Calculated properties

rev-vdW-DF2 on r2SCAN+rVV10 geometries run on GeSe2 glass, one He atom, min.-energy site, 1 cell, d(center–nearest atom) = 3.35 Å in pristine glass, min. contact d(He···Se) = 3.37 Å (remark: not checked against measurements; a learned potential made the glass) finished: solution energy (from the free gas, negative if bound) = -0.03 eV
PBEsol on r2SCAN geometries run on Ta2AlC (space group P63/mmc), Li on Al's site (remark: not checked against measurements) finished: solution energy (against bulk Li and bulk Al) = 1.21 eV
r²SCAN run on tungsten semicarbide (space group P-31m, no. 162), Os_W center (remark: not checked against measurements) finished: solution energy (against bulk Os and bulk W) = 1.12 eV
PBEsol on r2SCAN geometries run on an extra Ga atom in amorphous Cu50Zr50, relaxed from the largest voids, mean over sites (remark: not checked against measurements; a learned potential made the glass) finished: solution energy (against bulk Ga) = -0.56 eV